Calculated properties

According to RPBE//r²SCAN+rVV10, the reaction Sb(CH3)3(g) → Sb(CH3)2* + CH3* (dissociative adsorption) at the two atoms of one dimer (bare Ge and bare Ge) on otherwise H-passivated Ge(001)-2×1 surface (surface cell area 2.56 nm²) (remark: not checked against measurements) has an E_ads before reaction (negative = bound) of -0.42 eV and an energy change from the separated reactants to the product, at the best site located of -1.09 eV. According to rev-vdW-DF2//r²SCAN+rVV10, the reaction O-GaEt2* + N2O → O-GaEt(OEt)* + N2 (oxidant's insertion; following O-H* + GaEt3 → O-GaEt2* + C2H6; the grafted Ga is bonded to one O and one OH of the surface) on hydroxylated β-Ga2O3(010) with 5.8 terminal and 5.8 bridging OH/nm² (surface cell area 1.37 nm²) (remark: not checked against measurements) has an E_ads before reaction (negative = bound) of -0.30 eV, a reaction energy ΔE, separated reactants → separated products of -3.05 eV, an overall reaction energy at the best site found, separated reactants to separated products of -3.43 eV, an energy change from separated reactants to products still adsorbed on the surface of -3.21 eV and an E_des (product) of 0.16 eV. At the r²SCAN+rVV10 level, the reaction GeH4(g) → GeH3* + H* (dissociative adsorption; GeH3 goes to the Ga atom and H to the As atom) at two bonded surface atoms (bare Ga and bare As) on adsorbate-free GaAs(110) (surface cell area 1.35 nm²) (remark: not checked against measurements) shows an E_ads before reaction (negative = bound) of -0.37 eV, an E(product) − E(separated reactants) of -0.05 eV and an energy change from the separated reactants to the product, at the best site located of -0.75 eV. At the HSE06-D3(BJ)//r²SCAN+rVV10 with a CCSD(T) cluster correction level, the etch step (*O)SiF3 + F(g) → *O• + SiF4(g) (F• breaking the last Si-O back bond, from the Si side; once the site has reacted with 2 HF) on amorphous SiO2 (4.1 F nm⁻²) (one Si at the site coordinated before the step to F at 1.56, 1.57 and 1.57 Å and O at 1.60 Å, 1.45 nm² simulation cell) (remark: not checked against measurements; one patch of a glass that a learned potential made; one site of one small amorphous model; the surface is metastable, as it has a lower form) shows an E_ads before reaction (negative = bound) of 0.00 eV, an overall reaction energy, separated reactants to separated products of -0.30 eV, a reaction energy with products still adsorbed, relative to the separated reactants of -0.72 eV and a reaction energy of the product desorption step of 0.42 eV. According to rev-vdW-DF2//r²SCAN+rVV10, the etch step HF(g) → F (on 1 Ru) + H (on 3 Ru) (HF breaking its H-F bond) on bare ruthenium (10-10) facet (surface unit cell of 0.92 nm²) (remark: not checked against measurements; its electronic state is in doubt; r2SCAN+rVV10's magnetism here may be an artefact) has an E_ads before reaction (negative = bound) of -0.35 eV and an energy of the product relative to the separated reactants of -1.00 eV. At the ωB97M-V//r²SCAN+rVV10 level, the ligand transfer F* + AlCl(CH3)2 → Cl* + AlF(CH3)2, which hands Cl to a top Zr atom (originally bonded to 6 F) on amorphous ZrF4 (1.39 nm² cell) (remark: not checked against measurements; one site of one small amorphous model) shows an E_ads before reaction (negative = bound) of -1.60 eV, an overall reaction energy, separated reactants to separated products of 0.06 eV, a reaction energy with products still adsorbed, relative to the separated reactants of -1.49 eV and a reaction energy of the product desorption step of 1.55 eV. According to r²SCAN+rVV10, the reaction CBr4(g) → CBr3* + Br* (dissociative adsorption; CBr3 goes to the In atom and Br to the As atom) at two bonded surface atoms (bare In and bare As) on adsorbate-free InAs(110) (surface cell area 1.57 nm²) (remark: not checked against measurements) has an E_ads before reaction (negative = bound) of -0.69 eV and an energy change from the separated reactants to the product, at the best site located of -2.39 eV. According to RPBE//r²SCAN+rVV10, the etch step (*N)2HfF2 + HF(g) → (*N)HfF3 + *NH (HF breaking the Hf-N back bond; once the site has reacted with 1 HF; Hf in place of the reacting Si atom; the site also has a dative bond to *NH; the site also has a dative bond to *NH2) on (0001) face of beta-Si3N4 carrying 6.0 NH2 and 6.0 NH groups per square nanometer (1.50 nm² supercell) (remark: not checked against measurements) has an adsorption energy E_ads before reaction (negative = exothermic) of -0.41 eV. At the HSE06-D3(BJ)//r²SCAN+rVV10 with a ωB97M-V cluster correction level, the etch step (*Si)(*SiF)SiF2 + F2(g) → (*Si)SiF3 + *SiF2 (F2 breaking the Si-Si chain bond; once the site has reacted with 1 F2) on Si(110), with one F on each top Si atom (1.25 nm² cell) (remark: not checked against measurements) shows an adsorption energy E_ads before reaction (negative = exothermic) of -0.11 eV. At the RPBE//r²SCAN+rVV10 level, the reaction NH3 → NH2* + H* (dissociative adsorption) on bare Au(111) (1.16 nm² cell) (remark: not checked against measurements) shows an E_ads before reaction (negative = bound) of -0.08 eV, an E(product) − E(separated reactants) of 1.89 eV and an energy change from the separated reactants to the product, at the best site located of 1.68 eV. According to rev-vdW-DF2//r²SCAN+rVV10, the reaction O-H* + GaMe3 → O-GaMe2* + CH4 (first ligand exchange) on hydroxylated bixbyite In2O3(111) with 3.4 bridging OH/nm² (surface cell area 1.78 nm²) (remark: not checked against measurements) has an E_ads before reaction (negative = bound) of -1.14 eV, a reaction energy ΔE, separated reactants → separated products of -1.41 eV, an overall reaction energy at the best site found, separated reactants to separated products of -1.93 eV, an energy change from separated reactants to products still adsorbed on the surface of -1.59 eV and an E_des (product) of 0.18 eV. According to r²SCAN+rVV10, the reaction AlMe3 → AlMe2* + Me* (dissociative adsorption) on anatase TiO2(101) without adsorbates (1.16 nm² surface cell) (remark: not checked against measurements) has an adsorption energy E_ads of the reactant (negative = exothermic) of -1.67 eV, an E(product) − E(separated reactants) of -1.87 eV and an energy of reaction from the separated reactants to the product, minimized over the sites tried of -2.02 eV. According to rev-vdW-DF2//r²SCAN+rVV10, the ligand transfer F* + SnCl2 → Cl* + SnFCl, which hands Cl to a top Hf atom (originally bonded to 5 F and 3 O) on fluorine-terminated m-HfO2(-111) with a F surface density of 18.3 nm⁻² (surface unit cell of 1.31 nm²) (remark: not checked against measurements; the starting site has a lower form; the surface is metastable, as it has a lower form) has an E_ads before reaction (negative = bound) of -0.86 eV and a reaction energy with the surface in its lowest-energy configuration found, separated reactants to separated products of 0.65 eV. According to ωB97M-V//r²SCAN+rVV10, the ligand transfer F* + Sn(acac)2 → acac* + SnF(acac), which hands acac to a top Ca atom (originally bonded to 7 F) on CaF2(111) surface (surface unit cell of 1.52 nm²) (remark: not checked against measurements) has an E_ads before reaction (negative = bound) of -1.09 eV, an overall reaction energy, separated reactants to separated products of 0.29 eV, a reaction energy with products still adsorbed, relative to the separated reactants of -1.12 eV and a reaction energy of the product desorption step of 1.41 eV. According to RPBE//r²SCAN+rVV10, the reaction AsH2C(CH3)3(g) → AsHC(CH3)3* + H* (dissociative adsorption; AsHC(CH3)3 goes to the Ga atom and H to the Sb atom) at two bonded surface atoms (bare Ga and bare Sb) on adsorbate-free GaSb(110) (surface cell area 1.58 nm²) (remark: not checked against measurements) has an E_ads before reaction (negative = bound) of -0.05 eV and an E(product) − E(separated reactants) of 0.22 eV. At the rev-vdW-DF2//r²SCAN+rVV10 level, the etch step *Y + *OH + HBr(g) → *Y-Br + H2O(g) (HBr turning OH into H2O; once the site has reacted with 1 HBr) on clean (111) face of Y2O3 in the bixbyite structure (1.94 nm² supercell) (remark: not checked against measurements) shows an adsorption energy E_ads before reaction (negative = exothermic) of -0.31 eV, an overall reaction energy (isolated reactants to isolated products) of -0.32 eV, a relative energy of the adsorbed product state (separated reactants = 0) of -0.87 eV and an energy required to desorb the volatile reaction product of 0.55 eV.